DFT results

[DFT-HSE06] rhombohedral Sn2NiBa(11-20) in R-3m, 6.5 Å film (remark: doubtful: it includes the strain energy of another functional's geometry): E_surf = 0.7 J/m2
[DFT-HSE06] Sr2Sc2O5 in C2/m, (001) surface, 11.1 Å film (remark: doubtful: the cells may differ in a second way, such as a distortion that only some of them made, so their differences needn't come from the stated change): E_surf = 1.0 J/m2
[DFT-HSE06] orthorhombic LiKO(110) in Cmce, 12.8 Å film: E_surf = 0.4 J/m2
[DFT-r2SCAN] ZrTi6Ge4 in R-3m, (0001) surface, 14.0 Å film: E_surf = 1.8 J/m2
[DFT-r2SCAN] monoclinic RaN2(010) in C2/c, 8.9 Å film: E_surf = 0.6 J/m2
[DFT-PBEsol] BaSr2Pd in Cmcm, (001) surface, 5.2 Å film: E_surf = 0.4 J/m2
[HISS] tetragonal NiCaSb2(100) in P4/nmm, 10.8 Å film (remark: doubtful: it includes the strain energy of another functional's geometry): E_surf = 0.8 J/m2
[DFT-HSE06] CoAuIn3 in P3m1, (11-20) surface, 6.7 Å film (remark: doubtful: it includes the strain energy of another functional's geometry): E_surf = 0.9 J/m2
[PET-MAD-S 1.6 (machine-learned potential)] tetragonal GaIr2Ti(100) in I4/mmm, 8.1 Å film: E_surf = 2.4 J/m2
[PET-OMAD-S (machine-learned potential)] orthorhombic Ga2IrZr(001) in Cmcm, 12.8 Å film: E_surf = 1.8 J/m2
[PET-OMat-S (machine-learned potential)] hexagonal CuAu5(10-10) in P-62m, 8.5 Å film: E_surf = 0.9 J/m2
[DFT-PBEsol] orthorhombic Zn3Cd2S3Se2(100) in Imm2, 4.0 Å film: E_surf = 0.4 J/m2
[DFT-PBEsol] Sc2PBi in R-3m, (11-20) surface, 7.6 Å film: E_surf = 1.2 J/m2
[DFT-PBEsol] rhombohedral AlGa4PSb4(11-20) in R3m, 4.2 Å film: E_surf = 0.5 J/m2
[SevenNet-0 (machine-learned potential)] hexagonal Sn2AlPd6(10-10) in P-62m, 6.1 Å film: E_surf = 1.1 J/m2
[r2SCAN+D3(BJ)-ATM] Mg2Hf2Pt3 in R-3m, (10-11) surface, 7.8 Å film: E_surf = 2.0 J/m2
[PET-OMat-S (machine-learned potential)] monoclinic InAg8Au2(001) in C2/m, 12.5 Å film: E_surf = 0.9 J/m2
[DFT-HSE06] hexagonal V4N2PAs(11-20) in P-6m2, 7.5 Å film (remark: doubtful: it includes the strain energy of another functional's geometry): E_surf = 1.5 J/m2
[DFT-HSE06] perovskite gadolinium nickelate(100) in Pnma, 10.9 Å film (remark: doubtful: it includes the strain energy of another functional's geometry): E_surf = 1.2 J/m2
[DFT (LDA)] tetragonal Sn2Nb(100) in I4/mmm, 9.1 Å film (remark: doubtful: it includes the strain energy of another functional's geometry): E_surf = 1.8 J/m2
[PBEsol+SOC] monoclinic CrCuBaTe3(010) in P21/m, 4.2 Å film (remark: doubtful: it includes the strain energy of another functional's geometry): E_surf = 0.4 J/m2
[DFT-r2SCAN] tetragonal ordered Ta0.5Nb0.5C(001) in I41/amd, 4.4 Å film: E_surf = 1.7 J/m2
[WC] tetragonal Fe8Mn(100) in I4/mmm, 8.4 Å film (remark: doubtful: it includes the strain energy of another functional's geometry): E_surf = 3.1 J/m2
[DFT-r2SCAN] tetragonal Al3Fe4Ta(110) in P4/mmm, 8.3 Å film: E_surf = 1.7 J/m2
[SOGGA] orthorhombic nickel disulphide (NiS2) in Pnnm, (100)-oriented surface, 9.0 Å film (remark: doubtful: it includes the strain energy of another functional's geometry): E_surf = 0.8 J/m2
[DFT-PBEsol] YAuSi in Pnma, (001) surface, 11.6 Å film: E_surf = 1.7 J/m2
[TM] orthorhombic Hf2N2Se(010) in Immm, 12.3 Å film (remark: doubtful: it includes the strain energy of another functional's geometry): E_surf = 1.1 J/m2
[SevenNet-l3i5 (machine-learned potential)] YMn6Ge6 in P6/mmm, (10-11) surface, 7.7 Å film: E_surf = 1.3 J/m2
[r2SCAN+D3(BJ)-ATM] ZrCuSn in P63mc, (11-20) surface, 4.4 Å film: E_surf = 1.6 J/m2
[DFT-r2SCAN] monoclinic Cu7Co(010) in P21/m, 5.0 Å film (remark: doubtful: the cell isn't fully relaxed): E_surf = 1.9 J/m2
[DFT (LDA)] MgZrZn2 in P4/mmm, (110) surface, 4.4 Å film (remark: doubtful: it includes the strain energy of another functional's geometry): E_surf = 1.5 J/m2
[DFT-PBEsol] trigonal Ni5Pd(10-10) in P-3m1, 11.0 Å film: E_surf = 2.2 J/m2